Computed values

| formula | functional | remark | AF thermal conductivity at 600 K [W/mK] |
|---|---|---|---|
| amorphous Si60Al40 oxynitride with 32% N | r²SCAN+rVV10 | a learned potential made the glass; this method failed its lab check; its conductivities tend to be low | 1.46 |
| non-crystalline Sb0.4Te0.4As0.2 | r²SCAN+rVV10 | a learned potential made the glass; this method failed its lab check; its conductivities tend to be low | 0.163 |